| compound | symmetry | functional | remark | total magnetic moment per atom [μB/atom] |
|---|---|---|---|---|
| NiSi2O5 | C2/c | r2SCAN+U | the magnetic order is undecided | 0.25 |
| Sr2CuTaO6 | Fm-3m | r2SCAN+U | - | 0.00 |
| Cr2S5Y2 | R-3m | r2SCAN+rVV10 | the magnetic order is undecided | 0.00 |
| O5PtSe | P212121 | r2SCAN+rVV10 | - | 0.00 |
| Al8CoFe4NiPd2 | P3m1 | r2SCAN+rVV10 | the magnetic order is undecided | 0.63 |
| AgNiO5Y2 | P21/c | r2SCAN+U | the magnetic order is undecided | 0.11 |
| BSc3Se6 | P63/m | r2SCAN+rVV10 | - | 0.00 |
| Cu5TeS4 | I4/mmm | r2SCAN+rVV10 | - | 0.00 |
| Ta2RhZn | P4/mmm | r2SCAN | - | 0.00 |
| TiMoMn2 | Fm-3m | r2SCAN | - | 0.00 |
| MgNiGeO4 | Imma | HSE06 | - | 0.00 |
| AuKTe | Pmma | r2SCAN+rVV10 | - | 0.00 |
| CoS4ScV | P4122 | r2SCAN+rVV10 | - | 0.14 |
| Ge2Sb5Sn2 | R3m | r2SCAN+rVV10 | - | 0.00 |
| SiY8 | C2/m | r2SCAN | - | 0.00 |
| O4Pt3Zn | Cmmm | r2SCAN | - | 0.00 |